| crystal | symmetry | system | theory | remark | ΔHf [eV per atom] | lab value |
|---|---|---|---|---|---|---|
| WMoS3Te | Pm | freestanding sheet, 1-layer-thick film | rev-vdW-DF2 | - | -0.70 | - |
| Hf2NiGe2 | C2/m | - | GAM | doubtful: it includes the strain energy of another functional's geometry | -0.67 | - |
| Ti2CoGe | Pmc2_1 | - | r2SCAN meta-GGA | - | -0.48 | - |
| Mo2Pt4Ni3 | C2/m | - | rMS-RPBEl | doubtful: it includes the strain energy of another functional's geometry | -0.28 | - |
| BaSrCdAs2 | Cmc2_1 | - | HSE06 hybrid DFT | - | -1.12 | - |
| Ta4TiRu7 | P3m1 | - | MS0 | doubtful: it includes the strain energy of another functional's geometry | -0.17 | - |
| magnesium germanium nitride (MgGeN2) | P2_1/c | - | DFT-LDA | doubtful: it includes the strain energy of another functional's geometry | -0.81 | - |
| U2Ir2Tl | P4/mbm | - | PET-OMat-S (machine-learned potential) | - | -0.35 | - |
| BaCuPd2O4 | Ama2 | - | DFT (PBEsol) | - | -1.08 | - |
| HfTi2Zn3 | P4/mmm | - | PET-OMat-S (machine-learned potential) | - | -0.20 | - |
| TaWMoSi6 | I4mm | - | PET-MAD-S 1.6 (machine-learned potential) | - | -0.39 | - |
| Co8Ga | I4/mmm | - | DFT (PBEsol) | - | -0.05 | - |
| nickel(II) selenide (NiSe) | R-3m | - | r²SCAN+D3(BJ) | - | -0.30 | NiSe (phase not stated): formation enthalpy -14.1 kcal/mol (298 K) |
| silver aluminum disulfide (AgAlS2) | Pna2_1 | - | HSE06 hybrid DFT | - | -0.91 | - |
| TiCl2I | Cmcm | - | DFT-LDA | doubtful: it includes the strain energy of another functional's geometry | -1.87 | - |
| CrZrCN | R3m | - | DFT (PBEsol) | not the ground state | -0.76 | - |